First-principles data

At the transition-state theory on HSE06-D3(BJ)//r2SCAN+rVV10 level, the reaction [C4H9S]* + Y(MeCp)3 → MeCp* + [C4H9S]Y(MeCp)2 (Y(MeCp)3 = tris(methylcyclopentadienyl)yttrium) at a full inhibitor layer of butanethiol (bound by BuSH + OH* → C4H9S* + H2O; 3.3 per nm²) on amorphous HfO2 surface with an OH density of 6.7 nm⁻² (10 Pa gas pressure, 1.19 nm² cell) (remark: not checked against measurements; in the adsorbed product the ligand only bridges to the surface; one patch of a glass that a learned potential made; with estimated vibrations) shows an E_a for desorption of the gaseous product (Arrhenius, 250 °C) of 1.46 eV and a log10 k in s⁻¹ for the product desorption step at 250 °C of 7.2. According to transition-state theory on r2SCAN+rVV10, the reaction MoO2Br2 → MoO2Br* + Br* at a full inhibitor layer of bis(dimethylamino)dimethylsilane (bound by SiMe2(NMe2)2 → SiC4H12N* + C2H6N*; 1.3 per nm²) on bare W(110) (1.48 nm² cell, gas at 10 Pa) (remark: not checked against measurements; a lower path may exist; from a constrained structure, not a true saddle; the inhibitors move aside, over an unknown barrier; the top may be a constrained point on the way into the layer; with estimated vibrations) has a log₁₀ of the Arrhenius prefactor for the surface reaction starting from the adsorbed state, in s⁻¹, at 400 °C of 14.3 and a log10 k_fwd (k_fwd in s⁻¹, adsorbed reactant) at 400 °C of 7.4.